Computed values

rVV10 gives TaNbI6Br2 (space group C2, #5) (uniaxial ε_[010] = +1.5%, ε_⊥ = 0) a ΔE vs. the undeformed cell of 1.559 meV atom⁻¹ and a uniaxial stress (+ tensile, − compressive) of 0.942 GPa.